Q: What does r2SCAN meta-GGA give for the (131) surface of ScPt2Si in Cmcm?
A: The surface energy σ is 1.7 J/m2.